eta-Ta2N3 (Pnma), (101) slab, top layer N, then N and N by r²SCAN → outer atoms move out from slab middle (N) -0.20 Å
Sr5Sn2As6 (Pbam), strontium vacancy migration, ion charge: 2, path: the easiest by HSE06 on a learned potential's paths → migration barrier 0.58 eV
Ba2VN3 (Cmce), (001) slab, top layer N, then Ba by r²SCAN → tensile surface stress averaged over directions 1.3 N/m
RbAgSe4 (P212121), silver vacancy, in the growth regime where the defect forms most readily by r²SCAN+rVV10 with HSE06 band edges (remark: From another starting structure this defect rearranged the whole cell, so a lower form exists, its energies are upper limits, and its levels may be wrong) → formation energy with Fermi level at valence band top (charge +1) 0.55 eV, formation energy with Fermi level at valence band top (charge 0) 0.78 eV, formation energy with Fermi level at valence band top (charge -1) 1.35 eV